Simulation summary

According to AM05, TiGeN2O (space group Cc) (remark: doubtful: it includes the strain energy of another functional's geometry) has an E_mix (ref. Ge2N2O and Ti2N2O, both Cmc21) of 30.15 meV/atom.